DFT results

1. oxygen vacancy with added hydrogen near the interface between SiO₂ and (001) silicon, 0.3 angstroms inside the silicon from interface 1: HSE (remark: one site in one model; its depth differs with its charge) net spin moment (charge state 0) 1 μB, length of the H atom's shortest bond, to Si (charge state 0) 1.462 Å, intrinsic atomic orbital (IAO) charge of the H atom (charge state 0) -0.18 e, largest Hirshfeld spin of one atom, on Si (charge state 0) 0.54 μB
2. H_i near the interfaces of the Hf₀.₅Zr₀.₅O₂/SiO₂/Si(001) stack, d = 1.3 Å into a-SiO₂ from interface #1, Si(001) (upper face)/SiO₂, CN = 1 (to Si) for q = +1, CN = 1 (to Si) for q = -1: HSE (remark: one site in one model; its depth differs with its charge) net spin moment (charge state -1) 0.00 μB, length of the H atom's shortest bond, to Si (charge state -1) 1.446 Å, intrinsic atomic orbital (IAO) charge of the H atom (charge state -1) -0.16 e